Relaxed structures from a DFT study of interstitial N at the Si core of the basal 90° Shockley partial in SiC (P63mc)

They can include metastable forms and reference structures, such as a clean host or a free molecule. Learned potentials proposed many of the starting structures, and made any amorphous part.

The defect in the dipole's cell (C448NSi448, charge +3), relaxed in r2SCAN:
897
Lattice="19.5527 -20.1928 -1.5565 17.7566 20.1928 1.5522 0 0 12.3107" pbc="T T T"
Si 8.973 -2.383 -0.184
C 8.887 -5.5 -0.065
C 17.58 -17.96 -0.024
Si 19.38 -17.337 -0.015
C 19.455 -15.447 -0.016
Si 15.956 -14.772 -0.02
Si 21.248 -14.824 -0.014
C 15.974 -12.892 -0.017
C 21.282 -12.924 -0.013
Si 14.213 -12.257 -0.019
Si 19.514 -12.287 -0.013
Si 24.852 -12.318 -0.017
C 14.204 -10.392 -0.018
C 19.518 -10.397 -0.011
C 24.862 -10.405 -0.01
Si 12.429 -9.778 -0.021
Si 17.741 -9.763 -0.012
Si 23.08 -9.766 -0.008
Si 28.43 -9.771 -0.011
C 12.41 -7.91 -0.022
C 17.717 -7.873 -0.008
C 23.069 -7.854 -0.001
C 28.435 -7.834 -0.002
Si 8.88 -7.345 -0.039
Si 14.169 -7.276 -0.013
Si 19.485 -7.245 -0.004
Si 24.849 -7.219 0.001
Si 30.225 -7.207 -0.004
C 14.128 -5.402 -0.006
C 19.433 -5.355 0.003
C 24.82 -5.302 0.009
C 30.24 -5.269 0
Si 10.642 -4.882 -0.019
Si 5.405 -4.81 -0.023
Si 15.872 -4.746 0.001
Si 21.194 -4.718 0.007
Si 26.603 -4.652 0.018
Si 32.07 -4.692 -0.004
C 10.652 -3.053 -0.006
C 5.487 -2.925 -0.02
C 15.775 -2.856 0.012
C 21.087 -2.82 0.013
C 32.137 -2.779 -0.009
C 26.543 -2.707 0.039
Si 13.988 -2.252 0.011
Si 3.787 -2.238 0.008
Si 19.264 -2.205 0.014
Si 24.665 -2.16 0.028
Si 30.348 -2.111 -0.003
C 13.791 -0.365 0.036
C 19.071 -0.318 0.022
C 24.448 -0.264 0.049
C 36.004 -0.302 -0.014
Si 17.248 0.311 0.026
Si 22.576 0.354 0.036
C 4.051 -0.346 0.068
Si 5.933 0.243 0.122
Si 11.994 0.23 0.076
N 28.417 0.007 1.027
Si 9.408 0.205 1.204
C 8.069 -3.025 1.362
C 8.971 2.095 1.415
C 20.23 -17.98 1.527
C 22.119 -15.468 1.527
C 16.807 -15.428 1.517
Si 23.922 -14.855 1.522
Si 18.591 -14.804 1.522
C 13.327 -12.871 1.517
C 18.622 -12.911 1.524
C 23.952 -12.944 1.523
Si 16.861 -12.273 1.523
Si 22.178 -12.301 1.526
C 11.548 -10.402 1.518
C 16.858 -10.394 1.526
C 22.186 -10.402 1.53
C 27.537 -10.414 1.527
Si 9.771 -9.796 1.514
Si 15.085 -9.767 1.524
Si 20.405 -9.767 1.53
Si 25.756 -9.768 1.53
C 9.763 -7.937 1.506
C 15.061 -7.889 1.525
C 20.385 -7.867 1.535
C 25.753 -7.843 1.539
Si 11.527 -7.316 1.523
Si 16.821 -7.254 1.531
Si 22.159 -7.239 1.539
Si 27.537 -7.203 1.541
C 6.253 -5.454 1.513
C 11.507 -5.459 1.529
C 16.771 -5.37 1.538
C 22.112 -5.341 1.546
Si 8.026 -4.873 1.455
Si 13.239 -4.782 1.533
Si 18.523 -4.729 1.543
Si 29.337 -4.631 1.546
C 2.883 -2.871 1.539
C 13.168 -2.893 1.548
C 29.335 -2.676 1.549
Si 6.37 -2.357 1.525
Si 11.395 -2.308 1.529
Si 33.107 -2.179 1.526
C 1.34 -0.317 1.546
C 33.37 -0.28 1.503
Si 35.183 0.343 1.523
Si 30.028 0.516 1.457
C 3.353 2.193 1.548
C 30.118 2.367 1.513
Si 5.185 2.794 1.544
Si 10.756 2.756 1.519
Si 31.895 2.946 1.525
C 5.249 4.694 1.536
C 10.691 4.659 1.534
C 16.073 4.712 1.548
C 21.407 4.743 1.546
C 26.683 4.83 1.538
C 31.936 4.811 1.525
Si 7.058 5.303 1.51
Si 12.472 5.314 1.543
Si 17.839 5.355 1.547
Si 23.152 5.4 1.544
Si 28.432 5.482 1.532
C 7.077 7.226 1.529
C 12.445 7.227 1.544
C 17.8 7.25 1.544
C 23.124 7.276 1.538
C 28.427 7.333 1.528
Si 10.655 7.849 1.541
Si 16.012 7.87 1.545
Si 21.342 7.888 1.541
Si 26.651 7.93 1.532
C 10.656 9.772 1.546
C 16.005 9.766 1.545
C 21.329 9.763 1.54
C 26.643 9.783 1.529
Si 14.227 10.401 1.546
Si 19.556 10.396 1.543
Si 24.865 10.391 1.534
C 14.246 12.313 1.55
C 19.569 12.287 1.543
C 24.864 12.254 1.531
Si 16.037 12.928 1.547
Si 21.345 12.9 1.54
C 16.088 14.826 1.549
C 21.385 14.781 1.541
Si 17.888 15.448 1.548
Si 16.251 17.992 1.55
C 27.527 -5.27 1.555
Si 23.882 -4.702 1.55
C 18.416 -2.835 1.552
C 23.782 -2.797 1.557
Si 16.61 -2.217 1.554
Si 21.941 -2.194 1.554
Si 27.422 -2.165 1.639
C 11.158 -0.419 1.597
C 16.404 -0.331 1.573
C 21.739 -0.306 1.554
Si 3.154 0.302 1.565
Si 14.576 0.286 1.592
Si 19.915 0.325 1.555
Si 25.271 0.411 1.596
C 14.39 2.178 1.557
C 19.745 2.215 1.552
C 25.006 2.278 1.557
Si 16.159 2.822 1.554
Si 21.482 2.862 1.553
Si 26.696 2.979 1.571
C 17.995 17.347 1.553
C 6.744 -0.522 1.757
C 27.221 -0.29 1.884
C 8.276 -0.526 2.471
Si 8.806 -2.355 2.906
Si 8.879 -7.332 3.041
C 8.876 -5.476 3.018
Si 10.615 -4.826 3.05
C 30.764 -0.223 2.967
Si 32.554 0.375 3.034
Si 7.945 2.717 2.973
C 7.956 4.64 3.028
C 17.571 -17.963 3.054
Si 19.371 -17.339 3.062
C 19.451 -15.449 3.062
Si 15.953 -14.776 3.057
Si 21.244 -14.824 3.064
C 15.974 -12.895 3.06
C 21.28 -12.924 3.065
Si 14.211 -12.265 3.059
Si 19.512 -12.288 3.065
Si 24.854 -12.321 3.061
C 14.205 -10.398 3.062
C 19.517 -10.398 3.068
C 24.863 -10.408 3.068
Si 12.432 -9.784 3.057
Si 17.741 -9.764 3.067
Si 23.078 -9.771 3.071
Si 28.43 -9.771 3.068
C 12.416 -7.921 3.056
C 17.716 -7.874 3.071
C 23.064 -7.861 3.077
C 28.435 -7.836 3.078
Si 14.171 -7.277 3.063
Si 19.484 -7.246 3.075
Si 24.841 -7.23 3.08
Si 30.224 -7.208 3.076
C 14.131 -5.403 3.067
C 19.432 -5.355 3.082
C 24.803 -5.323 3.091
C 30.24 -5.272 3.081
Si 5.406 -4.816 3.063
Si 15.871 -4.744 3.077
Si 21.193 -4.719 3.087
Si 26.583 -4.687 3.109
Si 32.07 -4.693 3.073
C 5.492 -2.939 3.072
C 10.574 -2.933 3.059
C 15.772 -2.852 3.089
C 21.087 -2.821 3.095
C 26.49 -2.789 3.144
C 32.14 -2.784 3.068
Si 3.782 -2.248 3.079
Si 13.979 -2.245 3.092
Si 19.266 -2.204 3.092
Si 24.64 -2.175 3.105
Si 30.359 -2.103 3.057
C 3.969 -0.35 3.108
C 13.706 -0.364 3.148
C 19.077 -0.318 3.092
C 24.398 -0.281 3.086
C 36 -0.302 3.07
Si 5.766 0.24 3.146
Si 0.509 0.322 3.089
Si 17.26 0.311 3.099
Si 22.562 0.346 3.085
C 6.069 2.13 3.067
C 11.668 2.12 3.09
C 17.083 2.203 3.09
C 22.381 2.234 3.087
C 32.708 2.265 3.055
C 27.555 2.379 3.116
Si 2.492 2.83 3.09
Si 13.457 2.782 3.095
Si 18.833 2.842 3.087
Si 24.1 2.901 3.091
Si 34.495 2.88 3.066
Si 29.293 3.023 3.069
C 13.381 4.681 3.085
C 18.748 4.727 3.084
C 24.049 4.774 3.079
C 29.306 4.863 3.061
Si 9.761 5.275 3.068
Si 15.159 5.335 3.087
Si 20.502 5.373 3.081
Si 25.787 5.448 3.075
Si 31.079 5.457 3.067
C 9.758 7.206 3.078
C 15.123 7.239 3.084
C 20.466 7.259 3.079
C 25.774 7.308 3.07
Si 7.978 7.855 3.072
Si 13.333 7.859 3.085
Si 18.682 7.878 3.082
Si 23.994 7.908 3.073
Si 29.313 7.936 3.07
C 13.33 9.769 3.085
C 18.672 9.765 3.081
C 23.984 9.77 3.073
Si 11.551 10.415 3.085
Si 16.897 10.399 3.083
Si 22.209 10.393 3.077
C 11.562 12.347 3.09
C 16.915 12.298 3.085
C 22.214 12.271 3.078
Si 13.362 12.95 3.088
Si 18.697 12.917 3.083
Si 23.987 12.873 3.07
C 18.748 14.808 3.085
C 13.4 14.857 3.089
Si 20.536 15.427 3.083
Si 15.216 15.464 3.087
C 15.314 17.368 3.087
Si 18.908 17.978 3.092
Si 11.823 0.221 3.192
Si 27.751 0.56 3.505
Si 8.341 0.214 4.294
Si 29.935 0.53 4.438
C 8.055 -3.004 4.496
C 8.799 2.081 4.504
C 20.225 -17.979 4.601
C 22.117 -15.467 4.602
C 16.801 -15.433 4.596
Si 23.921 -14.854 4.597
Si 18.587 -14.807 4.601
C 13.321 -12.885 4.595
C 18.62 -12.914 4.603
C 23.951 -12.944 4.599
Si 16.858 -12.276 4.601
Si 22.178 -12.302 4.604
C 11.549 -10.403 4.594
C 16.857 -10.396 4.605
C 22.186 -10.402 4.609
C 27.537 -10.416 4.604
Si 9.772 -9.797 4.588
Si 15.084 -9.768 4.601
Si 20.406 -9.766 4.608
Si 25.757 -9.77 4.609
C 9.764 -7.939 4.578
C 15.06 -7.888 4.604
C 20.386 -7.866 4.614
C 25.753 -7.845 4.618
Si 11.526 -7.314 4.586
Si 16.821 -7.254 4.609
Si 22.16 -7.238 4.617
Si 27.539 -7.209 4.623
C 6.254 -5.46 4.595
C 11.505 -5.453 4.582
C 16.77 -5.37 4.616
C 22.113 -5.337 4.627
C 27.526 -5.276 4.64
Si 8.018 -4.864 4.554
Si 13.246 -4.793 4.606
Si 18.522 -4.729 4.621
Si 23.884 -4.697 4.635
Si 29.323 -4.624 4.614
C 2.884 -2.865 4.619
C 13.183 -2.915 4.619
C 18.415 -2.834 4.629
C 29.308 -2.627 4.609
Si 11.415 -2.361 4.63
Si 6.374 -2.298 4.608
Si 16.612 -2.217 4.628
Si 21.939 -2.187 4.639
Si 33.111 -2.177 4.597
C 1.351 -0.318 4.638
C 16.418 -0.331 4.635
C 21.73 -0.3 4.629
C 33.342 -0.279 4.583
Si 14.601 0.288 4.648
Si 19.906 0.327 4.631
Si 35.156 0.341 4.603
C 3.366 2.187 4.632
C 14.406 2.181 4.629
C 19.735 2.217 4.626
C 24.965 2.279 4.639
C 30.129 2.376 4.589
Si 10.687 2.683 4.602
Si 5.205 2.779 4.627
Si 16.167 2.825 4.628
Si 21.47 2.864 4.621
Si 31.892 2.941 4.596
Si 26.661 2.997 4.628
C 10.658 4.618 4.614
C 5.256 4.684 4.616
C 16.078 4.713 4.624
C 21.402 4.745 4.618
C 26.665 4.842 4.62
C 31.936 4.808 4.602
Si 7.066 5.289 4.59
Si 12.455 5.294 4.62
Si 17.842 5.356 4.623
Si 23.142 5.413 4.609
Si 28.428 5.466 4.607
C 7.079 7.217 4.607
C 12.437 7.215 4.621
C 17.802 7.251 4.621
C 23.119 7.285 4.609
C 28.427 7.324 4.609
Si 10.653 7.849 4.618
Si 16.014 7.87 4.622
Si 21.339 7.891 4.616
Si 26.651 7.929 4.606
C 10.656 9.771 4.622
C 16.006 9.766 4.622
C 21.327 9.766 4.617
C 26.643 9.781 4.604
Si 14.228 10.403 4.623
Si 19.555 10.397 4.62
Si 24.865 10.392 4.61
C 14.246 12.314 4.624
C 19.568 12.287 4.621
C 24.865 12.258 4.608
Si 16.037 12.929 4.623
Si 21.343 12.9 4.618
C 16.088 14.827 4.624
C 21.384 14.78 4.619
Si 17.888 15.449 4.624
C 17.995 17.35 4.629
Si 16.249 17.992 4.626
C 23.787 -2.785 4.656
Si 27.357 -2.115 4.679
C 6.593 -0.403 4.688
Si 3.18 0.297 4.665
Si 25.086 0.386 4.662
C 11.029 -0.532 4.84
C 26.829 -0.259 4.851
C 9.485 -0.553 5.515
Si 8.973 -2.383 5.971
C 30.644 -0.221 6.043
C 17.57 -17.964 6.13
Si 19.374 -17.34 6.139
C 19.452 -15.45 6.14
Si 15.943 -14.786 6.132
Si 21.246 -14.826 6.142
C 15.967 -12.903 6.138
C 21.281 -12.925 6.143
Si 14.207 -12.266 6.134
Si 19.513 -12.288 6.142
Si 24.852 -12.319 6.138
C 14.202 -10.399 6.137
C 19.517 -10.398 6.146
C 24.862 -10.407 6.147
Si 12.429 -9.779 6.133
Si 17.741 -9.764 6.143
Si 23.08 -9.767 6.148
Si 28.432 -9.776 6.145
C 12.41 -7.91 6.132
C 17.716 -7.873 6.148
Si 8.88 -7.346 6.115
Si 14.169 -7.276 6.142
Si 30.229 -7.219 6.142
C 8.887 -5.5 6.09
C 14.128 -5.401 6.15
C 30.251 -5.292 6.137
Si 10.642 -4.882 6.136
Si 5.405 -4.81 6.132
Si 32.074 -4.698 6.142
C 10.652 -3.053 6.149
C 5.486 -2.925 6.136
C 32.148 -2.786 6.131
Si 30.37 -2.122 6.118
C 35.987 -0.303 6.143
Si 32.494 0.378 6.094
C 11.695 2.122 6.146
C 32.695 2.258 6.133
Si 7.956 2.72 6.092
Si 34.486 2.874 6.143
Si 24.052 2.951 6.146
Si 29.275 2.965 6.138
C 7.96 4.642 6.127
C 24.03 4.81 6.146
C 29.291 4.824 6.145
Si 9.762 5.279 6.148
Si 31.067 5.437 6.141
Si 25.772 5.474 6.142
C 25.768 7.326 6.145
Si 7.978 7.854 6.149
Si 23.989 7.914 6.149
Si 29.312 7.935 6.146
C 23.98 9.774 6.149
Si 23.987 12.87 6.149
C 23.069 -7.854 6.155
C 28.439 -7.845 6.154
Si 19.484 -7.245 6.153
Si 24.85 -7.221 6.158
C 19.431 -5.354 6.16
C 24.82 -5.304 6.172
Si 15.872 -4.745 6.156
Si 21.191 -4.716 6.165
Si 26.606 -4.661 6.193
C 15.776 -2.855 6.167
C 21.08 -2.817 6.175
Si 13.989 -2.251 6.165
Si 3.787 -2.238 6.164
Si 19.26 -2.202 6.171
Si 24.646 -2.145 6.211
C 13.793 -0.364 6.191
C 4.052 -0.347 6.223
C 19.068 -0.314 6.175
C 24.301 -0.257 6.209
Si 11.995 0.23 6.231
Si 0.494 0.323 6.163
Si 17.247 0.312 6.18
Si 22.505 0.358 6.187
C 6.1 2.139 6.183
C 17.078 2.203 6.171
C 22.351 2.245 6.165
C 27.503 2.366 6.181
Si 2.487 2.832 6.164
Si 13.471 2.794 6.159
Si 18.829 2.842 6.168
C 13.387 4.688 6.16
C 18.748 4.727 6.163
Si 15.163 5.338 6.161
Si 20.502 5.374 6.159
C 9.76 7.208 6.155
C 15.126 7.24 6.161
C 20.467 7.261 6.157
Si 13.335 7.857 6.159
Si 18.682 7.879 6.16
C 13.332 9.766 6.16
C 18.671 9.765 6.159
Si 11.553 10.41 6.16
Si 16.896 10.399 6.161
Si 22.207 10.395 6.155
C 11.567 12.336 6.163
C 16.914 12.299 6.162
C 22.213 12.272 6.156
Si 13.363 12.946 6.163
Si 18.696 12.919 6.161
C 18.747 14.81 6.162
C 13.404 14.853 6.163
Si 20.536 15.43 6.161
Si 15.217 15.464 6.163
C 15.316 17.368 6.161
Si 18.908 17.979 6.172
C 26.552 -2.722 6.251
Si 5.934 0.242 6.277
Si 27.262 0.56 6.411
Si 9.408 0.205 7.359
C 8.07 -3.026 7.517
Si 8.026 -4.873 7.611
C 33.314 -0.282 7.649
Si 29.943 0.409 7.627
C 8.971 2.095 7.57
C 20.23 -17.981 7.68
C 22.119 -15.469 7.682
C 16.803 -15.43 7.672
Si 23.922 -14.856 7.677
Si 18.59 -14.804 7.676
C 13.321 -12.883 7.672
C 18.62 -12.912 7.68
C 23.952 -12.944 7.679
Si 16.858 -12.276 7.675
Si 22.179 -12.301 7.682
C 11.548 -10.4 7.672
C 16.857 -10.397 7.68
C 22.188 -10.4 7.686
C 27.538 -10.417 7.683
Si 9.771 -9.795 7.67
Si 15.084 -9.768 7.676
Si 20.406 -9.765 7.685
Si 25.758 -9.769 7.686
C 9.762 -7.936 7.662
C 15.06 -7.889 7.68
C 20.387 -7.865 7.691
C 25.758 -7.843 7.694
Si 11.527 -7.316 7.678
Si 16.821 -7.254 7.686
Si 22.161 -7.236 7.694
Si 27.545 -7.212 7.696
C 6.253 -5.454 7.669
C 11.507 -5.459 7.684
C 16.77 -5.37 7.694
C 22.113 -5.336 7.703
C 27.552 -5.283 7.708
Si 13.239 -4.782 7.688
Si 18.521 -4.727 7.7
Si 23.883 -4.695 7.708
Si 29.379 -4.68 7.692
C 2.881 -2.871 7.694
C 13.168 -2.893 7.703
C 18.413 -2.832 7.71
C 23.774 -2.79 7.725
C 29.448 -2.77 7.688
Si 6.37 -2.357 7.68
Si 11.395 -2.308 7.685
Si 16.609 -2.216 7.71
Si 21.93 -2.185 7.717
Si 27.653 -2.153 7.718
Si 33.101 -2.185 7.675
C 1.339 -0.318 7.698
C 16.406 -0.33 7.73
C 21.705 -0.296 7.727
C 28.22 -0.278 7.713
Si 3.153 0.301 7.718
Si 14.576 0.286 7.748
Si 19.895 0.329 7.72
Si 35.155 0.341 7.675
Si 25.052 0.573 7.71
C 3.352 2.192 7.703
C 14.391 2.179 7.713
C 19.732 2.219 7.71
C 30.087 2.285 7.67
C 24.902 2.412 7.702
Si 5.185 2.794 7.698
Si 10.757 2.756 7.674
Si 16.16 2.822 7.71
Si 21.464 2.871 7.705
Si 31.866 2.909 7.667
Si 26.63 3.067 7.681
C 5.249 4.694 7.691
C 10.691 4.659 7.689
C 16.075 4.712 7.703
C 21.4 4.75 7.701
C 31.918 4.782 7.681
C 26.658 4.887 7.685
Si 7.059 5.303 7.665
Si 12.473 5.314 7.699
Si 17.841 5.355 7.703
Si 23.139 5.418 7.695
Si 28.426 5.478 7.676
C 7.077 7.225 7.685
C 12.446 7.226 7.699
C 17.802 7.25 7.7
C 23.119 7.289 7.692
C 28.427 7.331 7.684
Si 10.656 7.848 7.696
Si 16.013 7.869 7.701
Si 21.338 7.893 7.696
Si 26.649 7.936 7.683
C 10.658 9.769 7.7
C 16.006 9.766 7.7
C 21.326 9.767 7.695
C 26.643 9.787 7.682
Si 14.227 10.401 7.701
Si 19.554 10.398 7.698
Si 24.863 10.391 7.688
C 14.245 12.312 7.702
C 19.568 12.288 7.699
C 24.863 12.254 7.686
Si 16.036 12.929 7.701
Si 21.343 12.901 7.695
C 16.086 14.827 7.702
C 21.384 14.782 7.696
Si 17.886 15.449 7.702
C 17.991 17.348 7.707
Si 16.244 17.992 7.701
C 11.159 -0.419 7.752
C 6.744 -0.522 7.913
C 8.277 -0.526 8.626
Si 27.295 0.586 9.002
Si 8.806 -2.355 9.061
Si 7.945 2.717 9.128
C 17.576 -17.961 9.207
Si 19.378 -17.337 9.216
C 19.453 -15.447 9.216
Si 15.958 -14.773 9.211
Si 21.246 -14.823 9.218
C 15.973 -12.895 9.215
C 21.28 -12.923 9.22
Si 14.21 -12.262 9.211
Si 19.513 -12.286 9.219
Si 24.855 -12.32 9.216
C 14.205 -10.397 9.214
C 19.517 -10.397 9.223
C 24.864 -10.406 9.224
Si 12.431 -9.783 9.212
Si 17.741 -9.764 9.22
Si 23.082 -9.766 9.225
Si 28.432 -9.774 9.224
C 12.416 -7.92 9.211
C 17.717 -7.873 9.225
C 23.072 -7.852 9.231
C 28.439 -7.841 9.235
Si 8.879 -7.332 9.196
Si 14.171 -7.277 9.217
Si 19.485 -7.245 9.23
Si 24.853 -7.217 9.233
Si 30.23 -7.219 9.236
C 8.876 -5.475 9.173
C 14.131 -5.403 9.223
C 19.432 -5.354 9.237
C 24.827 -5.297 9.24
C 30.255 -5.292 9.246
Si 5.406 -4.816 9.218
Si 10.615 -4.826 9.205
Si 15.871 -4.744 9.233
Si 21.193 -4.716 9.243
Si 32.08 -4.703 9.231
Si 26.614 -4.649 9.231
C 5.492 -2.939 9.227
C 10.574 -2.933 9.214
C 15.771 -2.851 9.245
C 32.16 -2.791 9.232
C 26.576 -2.693 9.221
Si 3.782 -2.248 9.233
Si 13.979 -2.245 9.248
Si 24.668 -2.147 9.233
Si 30.386 -2.149 9.233
C 35.997 -0.302 9.215
C 30.7 -0.244 9.191
Si 0.51 0.321 9.239
Si 32.571 0.382 9.2
C 6.069 2.13 9.222
C 11.668 2.121 9.246
C 17.082 2.204 9.25
C 32.699 2.263 9.213
C 27.496 2.394 9.198
Si 2.493 2.829 9.244
Si 18.832 2.844 9.249
Si 34.499 2.881 9.218
Si 29.264 2.984 9.178
C 7.956 4.64 9.183
C 13.382 4.681 9.241
C 18.749 4.729 9.243
C 24.032 4.814 9.247
C 29.291 4.832 9.213
Si 9.761 5.275 9.223
Si 15.16 5.335 9.243
Si 20.503 5.376 9.242
Si 31.066 5.443 9.214
Si 25.769 5.487 9.224
C 9.759 7.206 9.234
C 15.125 7.239 9.24
C 20.468 7.261 9.237
C 25.767 7.334 9.224
Si 7.978 7.853 9.228
Si 13.334 7.858 9.24
Si 18.683 7.879 9.238
Si 23.987 7.917 9.232
Si 29.312 7.939 9.221
C 13.331 9.768 9.241
C 18.671 9.765 9.237
C 23.979 9.776 9.23
Si 11.552 10.412 9.24
Si 16.896 10.399 9.239
Si 22.206 10.396 9.233
C 11.564 12.342 9.244
C 16.913 12.299 9.24
C 22.213 12.273 9.233
Si 13.362 12.947 9.242
Si 18.696 12.918 9.238
Si 23.986 12.873 9.225
C 18.746 14.809 9.24
C 13.401 14.855 9.242
Si 20.535 15.428 9.238
Si 15.215 15.465 9.241
C 15.31 17.37 9.241
Si 18.906 17.978 9.246
C 21.082 -2.817 9.254
Si 19.262 -2.202 9.251
C 3.969 -0.351 9.262
C 13.706 -0.364 9.303
C 19.073 -0.315 9.26
C 24.374 -0.25 9.255
Si 5.767 0.24 9.3
Si 11.823 0.221 9.348
Si 17.257 0.312 9.261
Si 22.528 0.363 9.256
C 22.358 2.247 9.251
Si 13.458 2.782 9.251
Si 24.052 2.958 9.252
Si 8.341 0.214 10.449
Si 9.771 -9.796 10.745
C 9.764 -7.939 10.735
Si 11.526 -7.314 10.742
C 11.505 -5.453 10.737
Si 8.018 -4.863 10.71
C 8.055 -3.004 10.651
C 33.37 -0.28 10.736
C 27.036 -0.206 10.658
Si 30.237 0.57 10.717
C 8.798 2.081 10.659
C 30.104 2.374 10.74
Si 26.644 3.052 10.732
Si 7.066 5.289 10.745
C 20.229 -17.978 10.756
C 22.119 -15.466 10.756
C 16.808 -15.424 10.75
Si 23.922 -14.853 10.752
Si 18.594 -14.801 10.755
C 13.327 -12.87 10.751
C 18.623 -12.91 10.757
C 23.952 -12.943 10.754
Si 16.861 -12.272 10.756
Si 22.179 -12.3 10.758
C 11.549 -10.401 10.75
C 16.858 -10.394 10.758
C 22.188 -10.399 10.763
C 27.537 -10.415 10.76
Si 15.084 -9.766 10.755
Si 20.407 -9.764 10.763
Si 25.758 -9.767 10.763
C 15.059 -7.887 10.758
C 20.388 -7.863 10.768
C 25.756 -7.839 10.771
Si 16.821 -7.254 10.764
Si 22.164 -7.234 10.771
Si 27.539 -7.2 10.771
C 6.254 -5.46 10.75
C 16.769 -5.37 10.771
C 22.12 -5.333 10.778
C 27.53 -5.256 10.78
Si 13.246 -4.793 10.762
Si 18.521 -4.729 10.777
Si 23.893 -4.689 10.78
Si 29.334 -4.629 10.774
C 2.884 -2.865 10.774
C 13.182 -2.915 10.775
C 18.413 -2.835 10.786
C 23.806 -2.776 10.785
C 29.336 -2.637 10.768
Si 11.414 -2.361 10.785
Si 6.374 -2.298 10.763
Si 16.61 -2.217 10.785
Si 21.949 -2.187 10.789
Si 33.117 -2.183 10.764
Si 27.432 -2.111 10.789
C 6.593 -0.403 10.842
C 1.354 -0.318 10.79
C 16.416 -0.331 10.794
C 21.748 -0.298 10.805
Si 3.181 0.297 10.819
Si 14.6 0.288 10.805
Si 19.911 0.328 10.799
Si 35.183 0.342 10.754
Si 25.128 0.43 10.801
C 3.367 2.187 10.786
C 14.406 2.181 10.786
C 19.74 2.217 10.791
C 24.971 2.3 10.773
Si 10.687 2.683 10.758
Si 5.206 2.78 10.782
Si 16.167 2.825 10.786
Si 21.474 2.866 10.794
Si 31.92 2.957 10.75
C 10.658 4.618 10.769
C 5.256 4.684 10.771
C 16.078 4.714 10.781
C 21.405 4.747 10.784
C 31.93 4.811 10.758
C 26.661 4.876 10.751
Si 12.455 5.294 10.776
Si 17.843 5.357 10.781
Si 23.144 5.416 10.786
Si 28.428 5.481 10.751
C 7.08 7.217 10.763
C 12.437 7.215 10.777
C 17.802 7.251 10.778
C 23.121 7.287 10.776
C 28.428 7.332 10.759
Si 10.654 7.849 10.774
Si 16.014 7.87 10.778
Si 21.339 7.892 10.776
Si 26.649 7.932 10.765
C 10.657 9.771 10.779
C 16.006 9.767 10.778
C 21.327 9.766 10.773
C 26.642 9.783 10.762
Si 14.228 10.403 10.779
Si 19.554 10.397 10.776
Si 24.865 10.393 10.767
C 14.245 12.315 10.781
C 19.567 12.287 10.776
C 24.864 12.259 10.764
Si 16.037 12.929 10.779
Si 21.343 12.9 10.774
C 16.086 14.828 10.78
C 21.384 14.78 10.775
Si 17.887 15.45 10.78
C 17.993 17.35 10.785
Si 16.246 17.992 10.78
C 11.028 -0.532 10.996
C 9.485 -0.553 11.67
Si 27.731 0.731 12.011
C 30.759 -0.213 12.242
Si 7.956 2.72 12.247
Si 0.505 0.324 12.317
Si 32.607 0.395 12.273
C 6.1 2.139 12.338
C 11.694 2.122 12.302
C 17.08 2.203 12.328
C 22.388 2.238 12.329
C 32.712 2.275 12.289
C 27.523 2.467 12.259
Si 2.49 2.833 12.319
Si 13.47 2.794 12.315
Si 18.832 2.841 12.328
Si 24.104 2.908 12.333
Si 34.508 2.888 12.3
Si 29.303 3.044 12.303
C 7.959 4.643 12.283
C 13.386 4.688 12.316
C 18.748 4.727 12.321
C 24.051 4.778 12.318
C 29.305 4.871 12.293
Si 9.761 5.279 12.303
Si 15.162 5.338 12.317
Si 20.502 5.373 12.32
Si 25.788 5.454 12.314
Si 31.08 5.463 12.302
C 9.759 7.208 12.311
C 15.125 7.241 12.316
C 20.466 7.259 12.315
C 25.774 7.312 12.307
Si 7.978 7.855 12.305
Si 13.334 7.858 12.314
Si 18.682 7.879 12.316
Si 23.994 7.91 12.311
Si 29.313 7.939 12.301
C 13.332 9.767 12.316
C 18.671 9.765 12.315
C 23.984 9.771 12.307
Si 11.553 10.411 12.32
Si 16.896 10.399 12.317
Si 22.209 10.393 12.311
C 11.567 12.338 12.328
C 16.914 12.299 12.318
C 22.214 12.27 12.311
Si 13.364 12.946 12.323
Si 18.697 12.918 12.316
Si 23.988 12.871 12.305
C 18.747 14.81 12.318
C 13.405 14.855 12.326
Si 20.536 15.43 12.317
Si 15.219 15.463 12.322
C 15.319 17.367 12.323
Si 18.909 17.979 12.327
